{"formula": "La4SiO8", "sg": "Pnma", "xc": "r2SCAN", "E(VB) − E(VB−1) [eV]": 0.00}
{"formula": "γ-brass In4Ag9", "xc": "r2SCAN", "volume-normalized absorption cross section of a small nanosphere in water (400–700 nm) [μm²/μm³]": 12, "volume-normalized absorption cross section of a small nanosphere in water (700–1350 nm) [μm²/μm³]": 2.2}
{"formula": "Zn2CuPd6", "sg": "P4_2/mnm", "xc": "r2SCAN", "electronic density of states at the Fermi level N(E_F) [per eV per atom]": 0.21}
{"formula": "CoFe3V2P6O24", "sg": "P1", "xc": "r²SCAN+U", "average volume per atom [Å^3/atom]": 11.8}
{"formula": "U3InO10", "sg": "P-1", "xc": "r²SCAN+U shifted to the HSE06 gap", "n_∞": 2.07, "optical permittivity ε_opt": 4.27, "refractive index at 589 nm": 2.13, "static electronic birefringence": 0.086, "optical birefringence at 589 nm": 0.101, "direct-transition absorption onset at α = 1 × 10⁴ cm⁻¹ [eV]": 2.76}
{"formula": "CrCs2Te3O12", "sg": "R-3m", "xc": "HSE06", "calculated band-gap energy [eV]": 2.28}
{"formula": "TlCsSeO3", "sg": "P-3m1", "xc": "r2SCAN", "E above hull [meV per atom]": 6, "cohesive energy [eV atom⁻¹]": 3.55, "density [g/cm3]": 5.77, "DFT+SOC formation energy [eV atom⁻¹]": -1.216}
{"formula": "Al2CaSe4", "sg": "P4/nbm", "xc": "r²SCAN+rVV10", "average net Bader charge per Ca atom [e]": 1.56, "average net Bader charge per Al atom [e]": 2.23, "average net Bader charge per Se atom [e]": -1.51}
{"formula": "In2AgBa", "sg": "Cmcm", "xc": "r2SCAN", "average net Bader charge per Ba atom [e]": 1.24, "average net Bader charge per Ag atom [e]": -0.69, "average net Bader charge per In atom [e]": -0.27}
{"formula": "SrAg2GeSe4", "sg": "Pmn21", "xc": "r²SCAN+rVV10", "conduction-band effective mass [m₀]": 0.18}
{"formula": "NbHfBa2N4", "sg": "P4mm", "xc": "r2SCAN", "free-carrier plasma energy without interband screening [eV]": 2.71, "lowest bare plasma energy over all polarisations [eV]": 2.28, "lowest volume plasmon energy E_p [eV]": 12.11, "absorptance averaged over the solar spectrum in the opaque limit [%]": 73, "T_lum (film thickness 10 nm) [%]": 85, "bandwidth of hyperbolic dispersion [eV]": 0.00}
{"formula": "Al3RhMg", "sg": "Pnma", "xc": "r2SCAN", "average net Bader charge per Mg atom [e]": 1.52, "average net Bader charge per Rh atom [e]": -4.23, "average net Bader charge per Al atom [e]": 0.90}
{"formula": "PaHTeSe", "sg": "R3m", "xc": "r²SCAN+rVV10", "formation energy [eV atom⁻¹]": -1.11}
{"formula": "ReNa3Br8", "sg": "C222", "xc": "r²SCAN+rVV10", "average volume per atom [Å^3/atom]": 29.6}
{"formula": "RuNiY3", "sg": "Pmmn", "xc": "r2SCAN", "modulus of the ruthenium nuclear quadrupole coupling e²Qq/h [MHz]": 69.1, "highest ν_NQR(Ru) [MHz]": 19.9}
{"formula": "C14 Al2Zr", "sg": "P6_3/mmc", "xc": "r2SCAN", "electronic density of states at the Fermi level N(E_F) [per eV per atom]": 0.30}